rev-vdW-DF2 gives a bilayer of MoSSe (S-Mo-Se from the bottom) on MoSSe (Se-Mo-S from the bottom) sliding from AbA BcB to AbA CaC stacking (at -4% biaxial strain, sites lettered from the bottom, anions in capitals) (remark: not checked against measurements; sensitive to the choice of valence shells) an Eb of 23.20 meV/Å^2, an interlayer sliding barrier of 15.15 meV per unit cell, a sliding energy barrier per unit area of 1.822 meV/Å^2 and a maximum interlayer shear stress of 516 MPa.
rev-vdW-DF2 gives a 5-layer stack of BN in Ab Ba Cb Bc Cb stacking (stacking listed bottom to top, anions in uppercase) (remark: not checked against measurements; this method probably binds layers somewhat too strongly) an Eb per interface of 21.21 meV/Å^2.